Calculated properties

1. Ge2 Se3 Sn4 Te3 (space group No. 10), +1% isotropic strain within the (001) plane: r²SCAN lattice parameter a 7.459 Å, b 4.326 Å, unit-cell edge length c 10.46 Å, calculated density 6.099 g/cm^3, mean nearest-neighbour distance 2.990 Å, minimum first-shell distance around Sn 3.005 Å
2. 15R-zinc monosulfide, uniaxial strain ε = -1.5% along [0001]: HSE06 lattice parameter a 3.855 Å, unit-cell edge length c 46.34 Å, calculated density 4.069 g/cm^3, mean nearest-neighbour distance 2.340 Å, minimum first-shell distance around Zn 2.338 Å, d_max from Zn to its first coordination shell 2.349 Å; vs experimental value: unstrained ZnS (15R, R3m): a = 3.82, c = 46.8 Å (hexagonal axes); unstrained ZnS (phase not stated): density 4 g/cm³ (powder, typical pigment grade)
3. W3S4Se2 (space group P3m1): r2SCAN+D3(BJ) lattice parameter a 3.209 Å, unit-cell edge length c 19.50 Å, calculated density 7.997 g/cm^3, mean nearest-neighbour distance 2.448 Å
4. Ge2 O8 Si1 Sn1 (space group No. 65): r²SCAN lattice parameter a 6.218 Å, b 6.336 Å, unit-cell edge length c 5.847 Å, calculated density 6.056 g/cm^3, mean nearest-neighbour distance 1.857 Å, minimum first-shell distance around Ge 1.899 Å